Computed values

## Eu₂IF₃ (P3̄m1)
r2SCAN+U, with Eu²⁺ and U = 5 eV results
band gap with the 4f electrons by r2SCAN+U: 3.89 eV

## Bi₂MgTiO₆ (bismuth magnesium titanate) (P2₁/c)
r2SCAN results
net moment: 0.00 μB per atom

## TlHg₂SbTe₄ (P3̄m1)
r2SCAN+rVV10 results
shear modulus: 10.8 GPa
Young's modulus: 29.6 GPa

## NdSnSb₂ (R3̄m)
the learned potential PET-OMat, at its own relaxed structure and not DFT's results
volume in a learned potential, at its own relaxed structure: 31.88 Å³ per atom
formation energy in a learned potential, at its own relaxed structures: -0.417 eV per atom
energy above rivals in a learned potential, at its own relaxed structures: 183 meV per atom

## CsTlSe (C2/m)
r2SCAN+rVV10 results
volume: 37.0 Å³ per atom

## CoRh (Pm3̄m)
r2SCAN results
spin polarisation of the current, negative for the minority spin: -3 %

## CsInBr2 (Imma)
r2SCAN results
calculated band gap: 2.34 eV

## Sc₅OsTl₃ (P6₃/mcm)
r2SCAN results
net moment: 0.00 μB per atom

## NaMoS2 (P-1)
HSEsol results
energy of formation: -1.04 eV per atom

## KFeBr₄ (Pnma)
r2SCAN+rVV10 results
energy of formation: -1.15 eV per atom

## Mn₃ZnP₂ (P4̄m2)
r2SCAN results
volume: 15.2 Å³ per atom

## orthorhombic La2CoO4 (Cmce)
a test of r2SCAN+U's magnetic order (no splitting calculated) results
mean altermagnetic splitting in HSE06: 0.000 eV